[SevenNet-0 (machine-learned potential)] tetragonal TaNbRu4Co2 (space group I4/mmm, no. 139): elastic constant C44 = 37.55 GPa, Poisson's ratio (Voigt–Reuss–Hill average) = 0.419, speed of sound (longitudinal, polycrystalline) = 5.093 km s⁻¹, vt (polycrystal) = 1.900 km s⁻¹, Debye temperature derived from elastic moduli = 266.4 K
[B3PW91] KLiO (space group P4/nmm): computed lowest direct band-gap energy E_dir = 5.285 eV
[PET-MAD-S 1.6+D3(BJ) (machine-learned potential)] monoclinic SnPtS2Se2 (space group C2/m, no. 12), ε = +1.6% along [001], all other strain components zero: lowest Γ-point phonon frequency excluding acoustic modes (imaginary reported as negative) = 87.54 cm^-1
[PET-OMat-S (machine-learned potential)] tetragonal MnCo2AgN (space group P4/mmm, no. 123): Hill shear modulus = 72.62 GPa, Young's modulus E in the Hill approximation = 188.3 GPa, elastic constant C11 = 283.3 GPa, elastic constant C12 = 130.0 GPa, elastic constant C13 = 88.16 GPa, elastic constant C33 = 228.9 GPa
[MACE-MPA-0 (machine-learned potential)] monoclinic NiAuBi3 (space group P21/m, no. 11): lowest Γ-point phonon frequency excluding acoustic modes (imaginary reported as negative) = 29.67 cm^-1
[r2SCAN+rVV10] SrNiLiGa (space group R3m): formation enthalpy = -0.25 eV per atom
[HSE06] Al2In2BiAsSb2 (space group Fmm2): formation enthalpy = -0.24 eV per atom
[HSE06] cubic ZnIr2Ga (space group Fm-3m, no. 225) (remark: without LO-TO splitting): ω_max(Γ) = 225 cm^-1